Calculated properties

crystal; case; theory; remark; equilibrium trap charge state with EF at Ev of a-InGaZn₄O₇ [e]; equilibrium defect charge in the n-type limit, EF = EC of amorphous InGaZn₄O₇ [e]
an O vacancy with added H near the interface of amorphous Al2O3 on amorphous InGaZn4O7; 6.4 Å into the amorphous InGaZn4O7 from interface 1; HSE06; "one site in one model; shallow levels aren't counted; the passivant doesn't stay bonded at the defect; includes a wider rearrangement of the stack"; 3; 1
oxygen interstitial close to the amorphous HfO₂/amorphous InGaZn₄O₇ interface; distance to interface 1 = 4.3 Å, in a-HfO₂, local coordination 2 Hf + 1 O at q = +2, 3 Hf at q = -2; HISS; "one site in one model; shallow levels aren't counted"; 2; -2